First-principles data

## indium gallium aluminum nitride (InGaAl2N4) (P3m1, #156), (11-20) slab, 8.1 Å film
DFT-PBE results
average nearest-neighbour interatomic distance: 1.903 Å
distance between the top and bottom atomic planes of the slab: 7.133 Å
shortest interatomic distance: 1.800 Å

## Mn3 S2 Se1 (Immm, #71), (010) slab, 9.8 Å film
DFT (LDA) results
average nearest-neighbour interatomic distance: 2.382 Å
distance between the top and bottom atomic planes of the slab: 7.838 Å
shortest interatomic distance: 2.335 Å

## beta-MoNi4, (110) slab, 12.2 Å film
DFT-PBE results
average nearest-neighbour interatomic distance: 2.496 Å
distance between the top and bottom atomic planes of the slab: 11.12 Å
shortest interatomic distance: 2.468 Å

## intermetallic NbWMo (Fmm2, #42), (010) slab, 4.6 Å film
DFT-PBE results
average nearest-neighbour interatomic distance: 2.622 Å
distance between the top and bottom atomic planes of the slab: 2.351 Å
shortest interatomic distance: 2.551 Å

## C1 N2 V3 (P-3m1, #164), (10-10) slab, 10.1 Å film
DFT-PBE results
average nearest-neighbour interatomic distance: 1.938 Å
distance between the top and bottom atomic planes of the slab: 9.113 Å
shortest interatomic distance: 1.808 Å

## Al3 Ga2 N1 P4 (Cm, #8), (010) slab, 7.4 Å film
DFT-PBEsol results
average nearest-neighbour interatomic distance: 2.146 Å
distance between the top and bottom atomic planes of the slab: 6.295 Å
shortest interatomic distance: 1.816 Å

## InGaAsSb (R3m), (11-20) surface, 6.6 Å film
DFT-PBE results
average nearest-neighbour interatomic distance: 2.581 Å
distance between the top and bottom atomic planes of the slab: 4.926 Å
shortest interatomic distance: 2.461 Å

## Pt2Mo-type VNi2, (110) slab, 10.2 Å film
DFT-PBEsol results
average nearest-neighbour interatomic distance: 2.430 Å
distance between the top and bottom atomic planes of the slab: 8.078 Å
shortest interatomic distance: 2.413 Å

## Hg1 S2 Se1 Zn2 (Imm2, #44), (100) slab, 3.9 Å film
DFT-PBEsol results
average nearest-neighbour interatomic distance: 2.309 Å
distance between the top and bottom atomic planes of the slab: 2.628 Å
shortest interatomic distance: 2.241 Å

## Ni (Fm-3m), (001) surface, 10.6 Å film
DFT-PBE results
average nearest-neighbour interatomic distance: 2.456 Å
distance between the top and bottom atomic planes of the slab: 8.683 Å
shortest interatomic distance: 2.440 Å

## tantalum lead selenide (TaPbSe2) (P-6m2, #187), (11-20) slab, 6.8 Å film
DFT (LDA) results
average nearest-neighbour interatomic distance: 2.605 Å
distance between the top and bottom atomic planes of the slab: 5.279 Å
shortest interatomic distance: 2.450 Å

## Bi1 Sb1 Sn1 Te4 (R3m, #160), nanosheet, 2 layers
rVV10 results
average nearest-neighbour interatomic distance: 3.137 Å
vertical distance between the top and bottom atoms: 25.44 Å
avg. interlayer spacing: 14.11 Å